Q: What does CCSD(T)//ωB97X-D3(BJ) give for the gas-phase dissociation Zn(allyl)Me → ZnMe + allyl (remark: not checked against measurements)?
A: The 0 K bond dissociation energy is 2.61 eV.

Task: estimate the r2SCAN-D4//ωB97X-D3(BJ) result for the gas-phase dissociation EtNH2 → CH2NH2 + CH3 (parent molecule: ethylamine) (remark: not checked against measurements).
Answer: 0 K bond dissociation energy 3.12 eV

Q: What does PBE0-D3(BJ)//ωB97X-D3(BJ) give for the reaction Ga(OAc)₂(g) → Ga(OAc)(g) + OAc(g) (remark: not checked against measurements)?
A: The 0 K bond dissociation energy is 2.21 eV.

Q: What does CCSD(T)//ωB97X-D3(BJ) give for the gas-phase dissociation NFCl2 → NFCl + Cl (remark: not checked against measurements)?
A: The 0 K bond dissociation energy is 1.50 eV.

Task: estimate the r2SCAN-D4//ωB97X-D3(BJ) result for the gas-phase dissociation PdMe → Pd + CH3 (remark: not checked against measurements).
Answer: 0 K bond dissociation energy 2.10 eV

Q: What does r2SCAN-D4//ωB97X-D3(BJ) give for the gas-phase dissociation n-C3F7OCF=CF2 → CF2CFOCF2CF2 + CF3 (parent molecule: perfluoro(propyl vinyl ether)) (remark: not checked against measurements)?
A: The 0 K bond dissociation energy is 3.59 eV.

Task: estimate the r2SCAN-D4//ωB97X-D3(BJ) result for the gas-phase dissociation Se(OEt) → Se + OEt (remark: not checked against measurements; a structure keeps a stray imaginary mode).
Answer: 0 K bond dissociation energy 2.33 eV

Q: What does r2SCAN-D4//ωB97X-D3(BJ) give for the gas-phase dissociation CCl2I → CCl2 + I (remark: not checked against measurements)?
A: The 0 K bond dissociation energy is 1.82 eV.

Task: estimate the r2SCAN-D4//ωB97X-D3(BJ) result for the gas-phase bond fission of YH₂(NH₂) yielding YH(NH₂) + H (remark: not checked against measurements).
Answer: 0 K bond dissociation energy 2.97 eV

Q: What does r2SCAN-D4//ωB97X-D3(BJ) give for the gas-phase dissociation GeCl3(StBu) → GeCl2(StBu) + Cl (remark: not checked against measurements)?
A: The 0 K bond dissociation energy is 3.67 eV.

Q: What does r2SCAN-D4//ωB97X-D3(BJ) give for the gas-phase dissociation (SiMeCl2)2 → CH3SiCl2SiCl2 + CH3 (parent molecule: 1,1,2,2-tetrachloro-1,2-dimethyldisilane) (remark: not checked against measurements)?
A: The 0 K bond dissociation energy is 3.51 eV.

Task: estimate the CCSD(T)//ωB97X-D3(BJ) result for the gas-phase dissociation NMe2 → MeN=CH2 + H (parent molecule: dimethylaminyl radical) (remark: not checked against measurements).
Answer: 0 K bond dissociation energy 1.40 eV

Q: What does PBE0-D3(BJ)//ωB97X-D3(BJ) give for the gas-phase bond fission of TaCl₄Br yielding TaCl₄ + Br (remark: not checked against measurements)?
A: The 0 K bond dissociation energy is 2.97 eV.

Q: What does PBE0-D3(BJ)//ωB97X-D3(BJ) give for the gas-phase bond fission of FeH₂ yielding FeH + H (remark: not checked against measurements)?
A: The 0 K bond dissociation energy is 2.76 eV.

Q: What does PBE0-D3(BJ)//ωB97X-D3(BJ) give for the gas-phase bond fission of IrBr₂ yielding IrBr + Br (remark: not checked against measurements; includes a large, rough spin-orbit shift)?
A: The 0 K bond dissociation energy is 3.49 eV.

Task: estimate the PBE0-D3(BJ)//ωB97X-D3(BJ) result for the gas-phase dissociation Ru(EtCp)Me(CO) → Ru(EtCp)(CO) + CH3 (remark: not checked against measurements).
Answer: 0 K bond dissociation energy 2.46 eV

Task: estimate the CCSD(T)//ωB97X-D3(BJ) result for the reaction Ni(NH₂)₂(g) → Ni(NH₂)(g) + NH₂(g) (remark: not checked against measurements; spin-contaminated).
Answer: 0 K bond dissociation energy 3.37 eV

Q: What does CCSD(T)//ωB97X-D3(BJ) give for the gas-phase dissociation AsBr2 → AsBr + Br (remark: not checked against measurements)?
A: The 0 K bond dissociation energy is 2.49 eV.

Task: estimate the B2GP-PLYP-D3(BJ)//ωB97X-D3(BJ) result for the gas-phase dissociation IrCp(CO)(PMe3) → IrCp(PMe3) + CO (remark: not checked against measurements).
Answer: 0 K bond dissociation energy 3.49 eV

Q: What does B2GP-PLYP-D3(BJ)//ωB97X-D3(BJ) give for the gas-phase dissociation Hhfac → CF3C(OH)CC(O)CF3 + H (parent molecule: hexafluoroacetylacetone (enol)) (remark: not checked against measurements)?
A: The 0 K bond dissociation energy is 5.06 eV.

Task: estimate the B2GP-PLYP-D3(BJ)//ωB97X-D3(BJ) result for the gas-phase dissociation IrBr(CO) → IrBr + CO (remark: not checked against measurements).
Answer: 0 K bond dissociation energy 2.66 eV

Task: estimate the B2GP-PLYP-D3(BJ)//ωB97X-D3(BJ) result for the gas-phase bond fission of TiOI yielding TiI + O (remark: not checked against measurements).
Answer: 0 K bond dissociation energy 7.26 eV

Task: estimate the ωB97M-V//ωB97X-D3(BJ) result for the gas-phase dissociation BaMe2 → BaMe + CH3 (remark: not checked against measurements).
Answer: 0 K bond dissociation energy 2.15 eV

Task: estimate the CCSD(T)//ωB97X-D3(BJ) result for the gas-phase bond fission of TaOBr₂ yielding TaBr₂ + O (remark: not checked against measurements; a ground state's spin is unsure).
Answer: 0 K bond dissociation energy 8.16 eV

Task: estimate the PBE0-D3(BJ)//ωB97X-D3(BJ) result for the gas-phase bond fission of CF₃SH yielding CF₃S + H (parent molecule: trifluoromethanethiol) (remark: not checked against measurements).
Answer: 0 K bond dissociation energy 3.74 eV

Q: What does B2GP-PLYP-D3(BJ)//ωB97X-D3(BJ) give for the gas-phase dissociation GaMe(dmae) → Ga(dmae) + CH3 (dmae: 2-dimethylaminoethoxo) (remark: not checked against measurements)?
A: The 0 K bond dissociation energy is 1.04 eV.

Q: What does ωB97M-V//ωB97X-D3(BJ) give for the gas-phase dissociation HfH(NMe2) → HfH + NMe2 (remark: not checked against measurements; the spin-orbit correction may lower a closed shell slightly too much)?
A: The 0 K bond dissociation energy is 4.01 eV.

Q: What does PBE0-D3(BJ)//ωB97X-D3(BJ) give for the gas-phase bond fission of GeHF₂Cl yielding GeF₂Cl + H (remark: not checked against measurements)?
A: The 0 K bond dissociation energy is 3.35 eV.

Task: estimate the B2GP-PLYP-D3(BJ)//ωB97X-D3(BJ) result for the gas-phase dissociation HfCp2H → HfCp2 + H (remark: not checked against measurements; a ground state's spin is unsure).
Answer: 0 K bond dissociation energy 3.33 eV

Task: estimate the r2SCAN-D4//ωB97X-D3(BJ) result for the gas-phase dissociation C2HCl3 → CCl2 + CHCl (parent molecule: trichloroethylene) (remark: not checked against measurements; a ground state's spin is unsure).
Answer: 0 K bond dissociation energy 5.69 eV

Q: What does B2GP-PLYP-D3(BJ)//ωB97X-D3(BJ) give for the gas-phase dissociation InCl(NEtMe) → InCl + NEtMe (remark: not checked against measurements)?
A: The 0 K bond dissociation energy is 0.53 eV.

Task: estimate the ωB97M-V//ωB97X-D3(BJ) result for the reaction Sn(SiH₃)₂(g) → Sn(SiH₃)(g) + SiH₃(g) (remark: not checked against measurements).
Answer: 0 K bond dissociation energy 2.23 eV